Calculated properties

Formula	Space group	System	Method	Remark	Result
O-adsorbed Pd(111) (θ = 3.8 O/nm², initially adsorbate-free surface)	-	0.79 nm² supercell	r2SCAN+rVV10	its electronic state is in doubt; r2SCAN+rVV10's magnetism here may be an artefact	total number of ruptured back bonds in the cell 0
CoAl	Pm-3m	under a constant hydrostatic pressure of 4 GPa, in tension along [100], other stresses relaxed, stress and strain counted from the hydrostatic state	r2SCAN meta-GGA	run without spin, though a magnetic state lies lower at the highest stress	transverse strain along [010] at 15% tensile strain -4.3 %; transverse strain along [010] at 17.5% tensile strain -5.1 %; transverse strain along [010] at 20% tensile strain -5.8 %; transverse strain along [010] at 22.5% tensile strain -6.5 %; transverse strain along [010] at 25% tensile strain -7.1 %
Si2N2O	Cmc21	P on Si's site next to P on Si's site, charge -2, atom: N with 1 P at 1.53 Å and 1 Si at 1.65 Å, 1.5 Å from the defect	r2SCAN ΔSCF	such values missed their lab check	ΔBE(N 1s) vs. defect-free bulk -2.52 eV; initial-state N 1s binding-energy shift with respect to the pristine crystal -2.51 eV; final-state contribution to the N 1s core-level shift relative to the perfect crystal -0.01 eV
bixbyite yttrium(III) oxide	-	nitrogen substitutional on oxygen complexed with a silicon substitutional on yttrium, most favourable atomic arrangement for each defect charge	HSE06 hybrid DFT	the supercell may bias an open shell's anisotropy; not checked against measurements	E_f(strained) − E_f(unstrained) for q = +1 at EF = E_VBM, hydrostatic ΔV/V0 = -1.5% -154 meV; E_f(strained) − E_f(unstrained) for q = +1 at EF = E_VBM, hydrostatic ΔV/V0 = +1.5% 138 meV; formation energy shift for q = +1 at EF = EV under -2% in-plane biaxial strain on (001), energetically preferred orientation -287 meV; formation energy shift for q = +1 at EF = EV under +2% in-plane biaxial strain on (001), energetically preferred orientation 161 meV; strain-induced shift in formation energy for the lowest-energy defect orientation, uniaxial stress along [110], -1% strain, q = +1, EF = E_VBM -70 meV; strain-induced shift in formation energy for the lowest-energy defect orientation, uniaxial stress along [110], +1% strain, q = +1, EF = E_VBM 12 meV